First-principles data

Compound  Symmetry  Theory  Result
Rb$_3$AsO$_3$  P2$_1$3  r2SCAN + SOC  valence-band spin splitting Δ$_v$ 0.00 meV; conduction-band spin splitting Δ$_c$ 8 meV
YInWO$_6$  P4$_2$nm  r2SCAN + SOC  valence-band spin splitting Δ$_v$ 0.00 meV; conduction-band spin splitting Δ$_c$ 150 meV
NASICON-type NaSn$_2$(PO$_4$)$_3$  R-3c  r2SCAN + SOC  valence-band spin splitting Δ$_v$ 0.00 meV; valence-band spin-splitting coefficient α 0.00 eV Å; conduction-band spin splitting Δ$_c$ 0.00 meV; spin-splitting coefficient α$_{CB}$ 0.00 eV Å
Sr$_3$O(OH)$_4$  P-3m1  r2SCAN + SOC  valence-band spin splitting Δ$_v$ 0.00 meV; valence-band spin-splitting coefficient α 0.00 eV Å; conduction-band spin splitting Δ$_c$ 0.00 meV; spin-splitting coefficient α$_{CB}$ 0.00 eV Å